Simulation summary

XeF2 adsorbed on bare monoclinic HfO2(-111) (coverage 0.76 per nm², intact) was studied in rev-vdW-DF2//r²SCAN+rVV10 (remark: not checked against measurements; at best metastable, as a reacted form is lower in r2SCAN+rVV10), where its electronic adsorption energy ΔE_ads, exothermic negative equals -0.79 eV.

Si2Cl6 adsorbed on amorphous Al2O3 with 7.2 OH per nm² (coverage 0.90 per nm², intact) was studied in HSE06-D3//r²SCAN+rVV10 (remark: not checked against measurements; one small patch, and a learned potential made the glass; the surface is metastable, as it has a lower form; a bond of the surface opens), where its electronic adsorption energy ΔE_ads, exothermic negative equals -1.59 eV.

Within HSE06-D3//r²SCAN+rVV10, trisilylamine adsorbed on α-quartz SiO2(0001) with 9.7 geminal silanols per nm² (coverage 0.70 per nm², intact) (remark: the same calculation in r2SCAN+rVV10 missed its lab check) is found to have an electronic adsorption energy ΔE_ads, exothermic negative of -0.54 eV.

Within ωB97M-V//r²SCAN+rVV10, acetic acid adsorbed on β-Si3N4(0001) with 6.0 F and 6.0 NH per nm² (non-dissociative adsorption, θ = 0.67 nm⁻²) (remark: not checked against measurements) is found to have an electronic adsorption energy ΔE_ads, exothermic negative of -0.67 eV.

atomic F adsorbed on Si(100)-(2×1), with one NH2 and one H on each dimer, and every NH2 on the same side of the row (coverage 0.85 per nm²) was studied in rev-vdW-DF2//r²SCAN+rVV10 (remark: not checked against measurements; a bond of the surface opens), where its electronic adsorption energy ΔE_ads, exothermic negative equals -4.06 eV and its adsorption energy per half F2 molecule consumed, free F2 as reference equals -2.88 eV.

CF4 on pristine freestanding graphene (non-dissociative adsorption, θ = 0.77 nm⁻²) was studied in r²SCAN+rVV10 (remark: not checked against measurements), where its electronic adsorption energy ΔE_ads, exothermic negative equals -0.22 eV.

Within RPBE//rev-vdW-DF2, MoF6 adsorbed on Mo/Si-terminated tetragonal MoSi2(110) (remark: the same calculation in rev-vdW-DF2 missed its lab check) is found to have an adsorbate binding energy (negative = attractive) of -1.13 eV and a reaction energy of formation from solid molybdenum, gaseous HF and gaseous H2 of -2.27 eV.

WO2I adsorbate on the silicon-terminated (112) face of tetragonal-phase WSi2 was studied in r²SCAN+rVV10//rev-vdW-DF2 (remark: the same calculation in rev-vdW-DF2 missed its lab check), where its adsorbate binding energy (negative = attractive) equals -5.48 eV and its formation energy referenced to solid W and gas-phase HI, H2O and H2 equals -3.47 eV.

Within r²SCAN+rVV10, MeSO3H adsorbed on Mo(110), with half a layer of O in threefold hollows (2×1) (non-dissociative adsorption, θ = 0.89 nm⁻²) (remark: not checked against measurements; at best metastable, as a reacted form is lower in r2SCAN+rVV10) is found to have an electronic adsorption energy ΔE_ads, exothermic negative of -1.27 eV.

adsorbed TMA on the clean RuAl (110) facet (non-dissociative adsorption, θ = 1.00 nm⁻²) was studied in rev-vdW-DF2 (remark: the same calculation in r2SCAN+rVV10 missed its lab check; counts from the monomer, though the vapour can be largely dimers), where its electronic adsorption energy ΔE_ads, exothermic negative equals -1.85 eV.

SiH3(NiPr2) adsorbed on Ir(111), with a quarter layer of O in fcc hollows (2×2) (coverage 0.98 per nm², intact) was studied in r²SCAN+rVV10 (remark: not checked against measurements; at best metastable, as a reacted form is lower in r2SCAN+rVV10), where its electronic adsorption energy ΔE_ads, exothermic negative equals -0.96 eV.

Within RPBE, H2O/Cu(111), clean surface (non-dissociative adsorption, θ = 1.14 nm⁻²) (remark: the same calculation in r2SCAN+rVV10 missed its lab check) is found to have an electronic adsorption energy ΔE_ads, exothermic negative of -0.03 eV.

NH3 adsorbed on NH-precovered Ru(0001) with 9.8 NH per nm² (A = 1.02 nm²) was studied in rev-vdW-DF2 (remark: this method missed its lab check on clean surfaces; the layer rearranges into a higher form than its reference, and a lower one may exist), where its adsorbate binding energy (negative = attractive) equals -0.51 eV and its change in adsorption energy relative to the clean surface (positive = weaker binding) equals 0.68 eV.

Within RPBE, atomic H adsorbed on bare Rh(111) (coverage 1.01 per nm²) (remark: the same calculation in r2SCAN+rVV10 missed its lab check) is found to have an electronic adsorption energy ΔE_ads, exothermic negative of -2.67 eV and an adsorption energy per half H2 molecule consumed, free H2 as reference of -0.38 eV.

Within RPBE-D3//r²SCAN+rVV10, Ti(OMe)4 adsorbed on hydroxylated anatase TiO2(001), with 4.7 terminal OH per nm² (non-dissociative adsorption, θ = 0.78 nm⁻²) (remark: not checked against measurements; the real surface's reconstruction is left out; counts from the monomer, though the vapour can be largely dimers) is found to have an electronic adsorption energy ΔE_ads, exothermic negative of -1.53 eV.

O2 on the (0001) surface of cobalt was studied in optB88-vdW//rev-vdW-DF2 (remark: the same calculation in rev-vdW-DF2 missed its lab check; some starts fell apart, so it may be short-lived), where its adsorbate binding energy (negative = attractive) equals -0.87 eV and its E_form using H2O gas and H2 gas as references equals 3.90 eV.